| Compound | Symmetry | Functional | net spin moment [μ_B/atom] |
|---|---|---|---|
| CsCdCl3 | P4/mmm | r²SCAN+rVV10 | 0.00 |
| anhydrous potassium alum | P$\bar{3}$, No. 147 | DFT-PBE | 0.00 |